Simulation summary

RPBE ΔSCF on r²SCAN+rVV10 geometries run on bare Ru(0001), Cl atom (bonded to 3 Ru of the surface) of the adsorbed product of the step MoO2Cl2 → MoO2Cl* + Cl*, coverage 0.99 per nm² (remark: not checked against measurements; the product may have lower forms) finished: core-level Cl 2p3/2 binding-energy shift (relative to Cl bonded to Mo in gaseous MoO2Cl2, after adding the adsorbate-free surface's work function) = -2.70 eV
RPBE ΔSCF on r²SCAN+rVV10 geometries run on Ir(111), with a quarter layer of O in fcc hollows (2×2), Cl atom (bonded to Ir of the surface; one of 3 alike) of reacted GeCl4 (split into ClGe (on Ir) and 3 × Cl (on Ir)), coverage 0.98 per nm² (remark: not checked against measurements; other products may be lower) finished: core-level Cl 2p3/2 binding-energy shift (relative to Cl bonded to Ge in gaseous GeCl4, after adding the adsorbate-free surface's work function) = -3.90 eV
PBEsol ΔSCF on r²SCAN+rVV10 geometries run on low-cristobalite SiO2(101) with surface Si–CH3 species at an areal density of 4.9 nm⁻², Cl atom (bonded to Si of the surface) of reacted Cl2 (split into CH3Cl (with CH3 from the slab, with no bond to the surface) and Cl (on Si)), θ = 0.61 nm⁻² (remark: not checked against measurements; other products may be lower) finished: core-level Cl 2p3/2 binding-energy shift (relative to Cl bonded to Cl in gaseous Cl2) = -3.05 eV
r²SCAN ΔSCF on r²SCAN+rVV10 geometries run on β-Si3N4(0001) with 6.0 NH2 and 6.0 NH per nm², Cl atom (in ClH2Si; bonded to Si) of the adsorbed product of the step N-H* + SiH2Cl2 → N-SiH2Cl* + HCl, coverage 0.67 per nm² (remark: not checked against measurements; the product may have lower forms) finished: core-level Cl 2p3/2 binding-energy shift (relative to Cl bonded to Si in gaseous SiH2Cl2) = -2.40 eV, initial-state part of the Cl 2p3/2 shift (relative to Cl bonded to Si in gaseous SiH2Cl2) = -1.23 eV, final-state (screening) part of the Cl 2p3/2 shift (relative to Cl bonded to Si in gaseous SiH2Cl2) = -1.17 eV